{"compound": "Cs2ZrI6", "space_group": "Fm-3m", "system": "+1.6% biaxial strain in the (001) plane", "method": "PET-OMAD-S (machine-learned potential)", "volume [Å³ per atom]": 43.0}
{"compound": "ordered Ti0.5Hf0.5", "space_group": "Pmm2, No. 25", "method": "DFT-PBEsol", "volume [Å³ per atom]": 19.1}